La3NOS2 (C2/m); r²SCAN; ε_∞ (r2SCAN): 5.59